conversion of Mo(C6H6)2(g) + 6 H2(g) into elemental Mo(s) + 6 C2H4(g)
functional: ωB97M-V with measured sublimation enthalpies
remark: this method missed its lab check
reaction enthalpy at 298 K: -0.71 eV

reaction Ir(C2H4)2Cp(g) + 5/2 H2(g) → Ir(s) + 9/2 C2H4(g)
functional: ωB97M(2) with measured sublimation enthalpies
remark: the same calculation in ωB97M-V missed its lab check
reaction enthalpy at 298 K: 0.86 eV

reaction Ru(CH2CHCHCH2)(PhEt)(g) + 11/3 O3(g) → Ru(s) + PhEt(g) + 4 CO2(g) + 3 H2O(g), PhEt: ethylbenzene
functional: CCSD(T) with measured sublimation enthalpies
reaction enthalpy at 298 K: -31.16 eV

reaction of gaseous MoBr4 with 4 SiH4(g) to give solid MoSi2, 2 SiBr2(g) and 8 H2(g)
functional: CCSD(T) with measured sublimation enthalpies and rev-vdW-DF2's formation energy of the solid
reaction enthalpy at 298 K: -2.19 eV

the reaction RhCl(PF3)2(g) + O2(g) → Rh(s) + 2 POF3(g) + 1/2 Cl2(g)
functional: ωB97M-V with measured sublimation enthalpies
remark: this method missed its lab check
reaction enthalpy at 298 K: -5.45 eV

the reaction Nb(N(CH3)2)5(g) + Si2Cl6(g) + 1/2 H2(g) → NbSi2(s) + 5 HCN(g) + 5 CH4(g) + 6 HCl(g)
functional: CCSD(T) with measured sublimation enthalpies and rev-vdW-DF2's formation energy of the solid
reaction enthalpy at 298 K: 6.61 eV

reaction 5 Al(C2H5)3(g) + TiCl4(g) → TiAl(s) + 4 Al(C2H5)2Cl(g) + 7/2 C2H4(g) + 7/2 C2H6(g)
functional: ωB97M(2) with measured sublimation enthalpies and rev-vdW-DF2's formation energy of the solid
remark: the same calculation in ωB97M-V missed its lab check
reaction enthalpy at 298 K: -1.08 eV